## chalcopyrite CdGeP2 [I-42d], P 2p3/2 core level
HSE06 hybrid DFT results
core-electron binding energy (CEBE) measured from the VB top: 128.14 eV

## BaPd2Se4 [P21/m]
r2SCAN + SOC results
remark: The undoped crystal's own electrons and holes change the coefficient by 10 μV/K or more up to 10¹⁸ per cm³ at 600 K and up to 10¹⁹ at 900 K, and the second set's often at heavier doping and lower temperature too. Those values, of which some even have their sign reversed, hang on the gap, and on giving electrons and holes the same relaxation time. r2SCAN usually makes a gap too narrow. HSE06 gives these bands a gap of 1.09 eV
intrinsic conductivity per unit relaxation time (σ/τ) at T = 600 K: 0.011 ×10¹⁸ per Ω m s
intrinsic conductivity per unit relaxation time (σ/τ) at T = 900 K: 0.17 ×10¹⁸ per Ω m s